Calculated properties

## Cl-terminated Si(100)-(2×1) (initially one Cl per dimer atom) with 0.8 Cl atoms per nm² replaced by F, recoil ejection of F from the surface, 6.88 eV primary knock-on atom F, 0.44 Å deeper than the outermost atom, 1 F–Si bond to the slab, directed along the normal toward vacuum, 1.18 nm² cell, 0 K, one simulation
r2SCAN molecular dynamics results
kinetic energy of F along the surface normal at t = 6.75 fs: 5.20 eV
kinetic energy of F along the surface normal at t = 14.91 fs: 3.26 eV
kinetic energy of F along the surface normal at t = 25.34 fs: 1.87 eV
kinetic energy of F along the surface normal at t = 36.36 fs: 1.23 eV
kinetic energy of F along the surface normal at t = 52.53 fs: 0.83 eV